NbO5Pa (P2221, no. 17) | DFT (r2SCAN) | Nb–O nearest-neighbor distance: 1.76 angstrom | Pa–O nearest-neighbor distance: 2.07 angstrom